* K2Cu2GeS4 [P2/c]: DFT (r2SCAN) ρ 3.48 g/cm^3, energy relative to competing phases 8 meV/atom, cohesive energy 3.62 eV per atom
* KRh2As2 [I4/mmm]: DFT (PBE) ρ 5.97 g/cm^3, cohesive energy 4.26 eV per atom, density of states at the Fermi energy 0.33 per eV per atom
* Sc2Mo3O12 (scandium molybdate) [Pbcn]: DFT (r2SCAN) ρ 3.06 g/cm^3, energy relative to competing phases -67 meV/atom, cohesive energy 6.14 eV per atom
* ZrSb2 [Pnma]: DFT (PBEsol) ρ 7.91 g/cm^3, density of states at the Fermi energy 0.21 per eV per atom
* RbCuSe [P63/mmc]: DFT (r2SCAN) ρ 4.84 g/cm^3, cohesive energy 3.17 eV per atom
* BaNiAs [P63/mmc]: DFT (PBE) ρ 6.18 g/cm^3, cohesive energy 3.93 eV per atom, density of states at the Fermi energy 0.96 per eV per atom
* Ca2DySi3 [Cmcm]: DFT (r2SCAN) ρ 3.96 g/cm^3, density of states at the Fermi energy 0.284 per eV per atom
* Rb3MoO4(OH) [C2]: DFT (r2SCAN) ρ 3.81 g/cm^3, energy relative to competing phases 23 meV/atom, cohesive energy 4.43 eV per atom
* LaAl3Ge [P4/mmm]: DFT (PBE) ρ 4.61 g/cm^3, cohesive energy 4.03 eV per atom, density of states at the Fermi energy 0.48 per eV per atom
* KMgBO3 [P213]: DFT (r2SCAN) ρ 2.57 g/cm^3, energy relative to competing phases 1 meV/atom, cohesive energy 5.51 eV per atom [experiment: density 2.543 g/cm³ (powder, X-ray density, X-ray diffraction)]
* Rh6PbAs4 [P-6m2]: DFT (r2SCAN) ρ 10.78 g/cm^3, energy relative to competing phases 47 meV/atom, cohesive energy 4.71 eV per atom, density of states at the Fermi energy 0.55 per eV per atom
* Yb2Cu2In [P4/mbm]: DFT (r2SCAN) ρ 9.33 g/cm^3, energy relative to competing phases 20 meV/atom, cohesive energy 3.21 eV per atom, density of states at the Fermi energy 0.88 per eV per atom
* Ba3SiO5 (tribarium silicate) [I4/mcm]: DFT (r2SCAN) ρ 5.75 g/cm^3, energy relative to competing phases -5 meV/atom, cohesive energy 5.93 eV per atom
* ThAuSi [P-6m2]: DFT (r2SCAN) ρ 11.36 g/cm^3, cohesive energy 5.53 eV per atom, density of states at the Fermi energy 0.76 per eV per atom
* RbKSnO3 [C2/c]: DFT (r2SCAN) ρ 4.32 g/cm^3, energy relative to competing phases -3 meV/atom, cohesive energy 3.98 eV per atom
* CaIrPdSi2 [I-4m2]: DFT (r2SCAN) ρ 7.74 g/cm^3, cohesive energy 5.40 eV per atom, density of states at the Fermi energy 0.54 per eV per atom